Simulation summary

Formula  Symmetry  System  Theory  Mean distance from C to 3 Si neighbours (for the defect's C, 64-site cell, one k-point) [Å]  Mean distance from O to 2 Si neighbours (for the defect's O, 64-site cell, one k-point) [Å]
diamond cubic silicon  Fd-3m  C_i-O_i associate, charge 0, Cs symmetry  HSE06 at r²SCAN's lattice  1.768  1.755